Calculated properties

Formula, Symmetry, Case, Method, Remark, E_surf [J/m^2]
L12 Ni3Ge, -, "(311) slab, film thickness 5.3 Å", r²SCAN, -, 2.2
orthorhombic Pt5AgZn6, #65, "(010) slab, film thickness 12.0 Å", vdW-DF2, doubtful: it includes the strain energy of another functional's geometry, 0.7
Ni8Sn2Sb, Immm, "(001) surface, 16.4 Å film", r2SCAN+rVV10, -, 2.3
rhombohedral Cu5Al2, #166, "(10-11) slab, film thickness 11.5 Å", EAM (force field), "doubtful: the cells may differ in a second way, such as a distortion that only some of them made, so their differences needn't come from the stated change", 1.4